Simulation summary

DFT (r2SCAN) gives chalcopyrite AlAgS2 an average linear TEC at T = 1000 K of 7.9 10⁻⁶/K and an average linear TEC at T = 1300 K of 8.0 10⁻⁶/K. DFT (r2SCAN) gives Ga4As3P (P-43m) an average linear TEC at T = 100 K of 2.6 10⁻⁶/K, an average linear TEC at T = 200 K of 5.4 10⁻⁶/K, an average linear TEC at room temperature of 6.3 10⁻⁶/K, an average linear TEC at T = 400 K of 6.6 10⁻⁶/K, an average linear TEC at T = 500 K of 6.8 10⁻⁶/K and an average linear TEC at T = 700 K of 7.0 10⁻⁶/K.